- Sr₃Nb₂O₇ in I4/mmm, neutral native Nb interstitial, 24-atom simulation cell, with respect to the elemental phases: r²SCAN+D3(BJ)-ATM defect formation energy 9.58 eV
- ZnSb2Te in R3m, neutral H interstitial, 28-atom cell, from the pure elements: HSE06+D3(BJ) (remark: doubtful: it includes the strain energy of another functional's geometry) defect formation energy 1.19 eV
- Zr₂Co₂Al in Immm, neutral B interstitial, 30-atom simulation cell, with respect to the elemental phases: AM05 (remark: doubtful: it includes the strain energy of another functional's geometry) defect formation energy -0.28 eV
- Fr₂AgBiCl₆ in Fm3̄m, neutral vacant Cl site, 30-atom simulation cell, with respect to the elemental phases: r²SCAN+D4 (remark: doubtful: it includes the strain energy of another functional's geometry) defect formation energy 3.22 eV